[HSE12s] rhombohedral Fe2Ni2Ga in R-3m, lattice parameters set to Fe2Ni2Al values: theoretical band-gap energy = 0.00 eV
[r2SCAN+D3(BJ)-ATM] rhombohedral Ir4P4Te3S in R3: hole eff. mass (directional harmonic avg.) = 0.386 m0, largest normal-mode wavenumber at the simulation cell's Brillouin-zone center = 407.6 1/cm, ΔH_mix relative to IrPTe (P213) and IrPS (P213) = 64.22 meV atom⁻¹